PBEsol gives a neutral Mn vacancy in ZnMnSr2O2S2 (Cm, #8) (calculated in a cell of 32 atoms) (remark: doubtful: the moment doesn't fit the electron count, so bands are partly filled on this k-mesh) a calculated widest DOS gap near the Fermi level EF of 0.520 eV and a calculated energy gap between occupied and unoccupied states of 0.000 eV. DD-RSH-CAM predicts that a neutral Zn vacancy in ZnTl2I4 (P21, #4) (calculated in a cell of 28 atoms) has a calculated widest DOS gap near the Fermi level EF of 2.215 eV and a calculated energy gap between occupied and unoccupied states of 2.011 eV. rSCAN gives LaSeCl (Pnma, #62) a calculated widest DOS gap near the Fermi level EF of 1.703 eV and a calculated energy gap between occupied and unoccupied states of 1.703 eV. HSE06 predicts that O substituting for P (site 3 of 3) in Ga4Al3P7 (R3) (1 in 21) (remark: doubtful: the moment doesn't fit the electron count, so bands are partly filled on this k-mesh) has a calculated widest DOS gap near the Fermi level EF of 1.320 eV, a calculated energy gap between occupied and unoccupied states of 0.000 eV, a net spin magnetisation per cell of 0.749 μB and a largest single-site spin moment (m_max) of 0.045 μB. Experimentally, As2S5 (amorphous) has an optical gap of 2.2 eV (optical absorption edge). HSE06+D3(BJ) gives As2S5 (C2/c) a calculated widest DOS gap near the Fermi level EF of 2.211 eV and a calculated energy gap between occupied and unoccupied states of 2.211 eV. WC predicts that ZnAl2O4 spinel (Fd-3m) has a calculated widest DOS gap near the Fermi level EF of 3.975 eV and a calculated energy gap between occupied and unoccupied states of 3.975 eV. HSE06 gives Cu at the Mn position (next to 3 Br and 3 Cl) in Mn2Cl2BrI (Cm, #8) (1/8 substitution) a calculated widest DOS gap near the Fermi level EF of 2.889 eV, a calculated energy gap between occupied and unoccupied states of 0.074 eV, a net spin magnetisation per cell of 4.001 μB and a largest single-site spin moment (m_max) of 4.623 μB. In the lab, undoped In2O3 (corundum type, R-3c) shows a band gap of 3.0 eV (approximate). mBEEF predicts that Sr substituting for In in corundum-type In2O3 (R-3c) (1 in 16) has a calculated widest DOS gap near the Fermi level EF of 1.796 eV and a calculated energy gap between occupied and unoccupied states of 0.000 eV. Experimentally, undoped ZnS0.5Te0.5 (alloy) has a band gap of 2.36 eV. SCAN+rVV10 gives a neutral Te vacancy (site 2 of 2) in Zn2STe (R3m, #160) (calculated in a cell of 32 atoms) a calculated widest DOS gap near the Fermi level EF of 0.410 eV and a calculated energy gap between occupied and unoccupied states of 0.410 eV. DD-r2SCANH gives Sc2C3N6 (R-3c, #167) a calculated widest DOS gap near the Fermi level EF of 5.538 eV and a calculated energy gap between occupied and unoccupied states of 5.538 eV. HSE06 gives W4STe7 (P1, #1) a calculated widest DOS gap near the Fermi level EF of 1.037 eV and a calculated energy gap between occupied and unoccupied states of 1.037 eV. DD-RSH-CAM predicts that Na3GaI4 (I4/mmm) has a calculated widest DOS gap near the Fermi level EF of 3.306 eV and a calculated energy gap between occupied and unoccupied states of 3.306 eV.